First-principles data

Compound, Symmetry, Case, Theory, Remark, Result
LiAu3, Pm-3m, -, RPBE, -, enthalpy of formation -0.36 eV per atom
LiSbF4, "R-3m, No. 166", -, GGA-PBE, -, enthalpy of formation -2.38 eV per atom
PbGeTi2O6, "P4/mmm, No. 123", at 10 GPa, GGA-PBEsol, -, hole conductivity effective mass (directional harmonic mean) 0.388 m_e
InGaS2, Pmn21, -, GGA-PBEsol, -, volume per atom 21.4 Å³/atom
Li4CaCdGe2, "R-3m, No. 166", (0001)-plane biaxial strain: -1%, SevenNet-0 (machine-learned potential), -, energy relative to the unstrained structure 0.820 meV/atom; half-trace of the in-plane stress tensor (compression negative) -0.713 GPa
Ga4N2PAs, P3m1, "+2.25% uniaxial strain along [0001], other dimensions held", PW91, -, calculated band gap E_g 0.00 eV
SrMn2BiO6, "I4mm, No. 107", -, HSE, -, calculated band gap E_g 0.00 eV
InGa2N3, "P63mc, No. 186", -, GGA-PBEsol, -, volume per atom 12.7 Å³/atom
CoZnV2O7, "C2, No. 5", -, PBE+U, -, magnetization M 0.00 μ_B/atom
TiGePTe2, -, "isolated sheet, in-plane strain: +2%, biaxial", PET-OMat-S (machine-learned potential), without LO-TO splitting, highest optical phonon frequency at Γ 266 cm^-1
CaPbAl4Te8, "P422, No. 89", -, HSE06@PBE, -, calculated band gap E_g 1.99 eV
Pb2CGe, "P3m1, No. 156", -, GGA-PBEsol, -, enthalpy of formation 1.03 eV per atom